Simulation summary

Calculations on oxygen as an impurity at the asymmetrical 52.2° (3 -4 0)//(2 -11 10) boundary (Σ = 75) in b.c.c. tungsten (lowest-energy solute arrangement identified, 2.66 per nm²) with RPBE (remark: not checked against measurements; the solute changed the boundary's structure; a lower structure may exist) yield a segregation energy from its most stable site in bulk W (negative if bound) (mean per solute atom) of -3.23 eV.